Simulation summary

When the (001) surface of Cs2AgF4 (space group I4/mmm) (22.2 Å film) is calculated with DFT-PBE, the mean nearest-neighbour distance is 2.470 Å, the film thickness t from the outermost nuclear positions is 19.17 Å and the separation of the closest pair of atoms is 2.180 Å.